Simulation summary

sapphire (aluminum(III) oxide), fluorine–fluorine complex (F(O)–F(O)); hybrid DFT (HSE06); metastable transition level above valence band (+2/+1): 6.92 eV; metastable transition level below conduction band (+2/+1): 1.19 eV; metastable transition level above valence band (+1/0): 6.28 eV; metastable transition level below conduction band (+1/0): 1.82 eV; metastable transition level above valence band (0/-1): 7.80 eV; metastable transition level below conduction band (0/-1): 0.30 eV
K2(OH)Br in P21/m, (100) surface, ending in O over 2 K; DFT (r2SCAN); filled surface states above valence top: 0.17 eV; tensile surface stress averaged over directions: 0.4 N/m
Y2CoB10 in Pbam, (100) surface, ending in B over Co; DFT (r2SCAN); work function: 4.94 eV
zinc-blende InP in F-43m, N on P's site next to a vacancy of In; hybrid DFT (HSE06) (remark: N_P–v_In(+1) can rearrange into a lower defect; the host may rearrange around N_P–v_In(+1); N_P–v_In(0) can rearrange into a lower defect; the host may rearrange around N_P–v_In(0); N_P–v_In can rearrange into a lower defect); metastable transition level above valence band (+1/0): 1.06 eV; metastable transition level below conduction band (+1/0): 0.29 eV
zinc tantalum nitride Zn₂TaN₃ in No. 36, substitutional oxygen on the nitrogen site, 8b lattice site, (x, y, z) = (0.16, 0.17, 0.38), host decomposition phases as chemical reservoirs; r2SCAN with HSE06 band edges; formation energy with Fermi level at valence band top (charge +1): -1.65 eV; formation energy with Fermi level at valence band top (charge -1): 4.89 eV
TiO2(B) in C2/m, interstitial Ti, in the growth that favours it most; r2SCAN with HSE06 band edges (remark: further charges may be stable); formation energy with Fermi level at valence band top (charge +4): -12.45 eV; formation energy with Fermi level at valence band top (charge +3): -9.52 eV; formation energy with Fermi level at valence band top (charge +2): -6.06 eV
Ge₃SeS₂ in No. 11, sulfur on the germanium site, atomic position 2e: 0.34, 0.25, 0.83; hybrid DFT (HSE06) (remark: further charges may be stable); transition level above valence band (0/-2): 0.23 eV; transition level below conduction band (0/-2): 0.67 eV
Y₆As₃PSe₂ in No. 12, (001) surface plane, outermost layer half a layer of As, subsurface Y and Se; DFT (r2SCAN); work function: 3.42 eV